First-principles data

Within r2SCAN+U, rhombohedral WScF6 [R-3] is found to have an ab-plane effective electron mass of 15 m_0 and a me*[001] of 11 m_0.

CaGeTe2 [P4/mmm] was studied in r2SCAN+rVV10, where its ab-plane effective electron mass equals 0.092 m_0 and its me*[001] equals 0.32 m_0.

orthorhombic MnCe2BaN4 [Cmcm] was studied in r2SCAN meta-GGA, where its electron mass parallel to the a-axis equals 1.2 m_0, its me*[001] equals 3.5 m_0 and its me*[010] equals 3.8 m_0.

Within r2SCAN meta-GGA, scheelite-type strontium molybdate(VI) [I41/a] is found to have an ab-plane effective electron mass of 2.2 m_0 and a me*[001] of 6.4 m_0.

Within r2SCAN+rVV10, orthorhombic TlNa4Br5 [Immm] is found to have an electron mass parallel to the a-axis of 0.65 m_0 and a me*[010] of 0.85 m_0.

Within r2SCAN+rVV10, monoclinic GaICl [C2/m] is found to have a me*[010] of 0.45 m_0 and a me*[001] of 0.60 m_0.

monoclinic Pd2N2F3 [C2/m] was studied in r2SCAN+rVV10, where its electron mass 2° off the a-axis equals 0.46 m_0, its electron mass 2° off the ab-plane normal equals 6.8 m_0 and its me*[010] equals 7.3 m_0.

rhombohedral W3ZrTl2O12 [R-3m] was studied in r2SCAN meta-GGA, where its ab-plane effective electron mass equals 1.0 m_0.